Calculated properties

optB88-vdW predicts that Al2Sn4O11 (P-1) (remark: doubtful: it includes the strain energy of another functional's geometry) has a formation energy of -2.15 eV per atom.
LDA gives SnNbS3Se (P3m1) a density of states within about 0.2 eV of the Fermi level of 0.414 states/eV per atom.